First-principles data

Q: What does PBEsol give for Rh3Cd2In [P4/mmm]?
A: The elastic constant C33 is 210.0 GPa, the elastic constant C44 is 103.0 GPa, the Poisson's ratio (Hill average) is 0.323, the longitudinal speed of sound in a polycrystal is 4.773 km/s, the transverse speed of sound in a polycrystal is 2.439 km/s and the elastic Debye temperature is 322.9 K.

Q: What does r2SCAN give for Ni2CoCuIn8 [P422]?
A: The elastic constant C33 is 83.29 GPa, the elastic constant C44 is 24.52 GPa, the Poisson's ratio (Hill average) is 0.361, the longitudinal speed of sound in a polycrystal is 3.621 km/s, the transverse speed of sound in a polycrystal is 1.689 km/s and the elastic Debye temperature is 213.6 K.

Task: estimate the PBEsol result for CsCdIrCl6 [P312] (on the lattice of CsMgIrCl6).
Answer: elastic constant C33 31.60 GPa, elastic constant C44 6.76 GPa, Poisson's ratio (Hill average) 0.370, longitudinal speed of sound in a polycrystal 2.864 km/s, transverse speed of sound in a polycrystal 1.299 km/s and elastic Debye temperature 141.3 K

Q: What does r2SCAN give for Ni7AuSn8 [P-3m1]?
A: The elastic constant C33 is 212.5 GPa, the elastic constant C44 is 75.77 GPa, the Poisson's ratio (Hill average) is 0.310, the longitudinal speed of sound in a polycrystal is 4.575 km/s, the transverse speed of sound in a polycrystal is 2.400 km/s and the elastic Debye temperature is 306.8 K.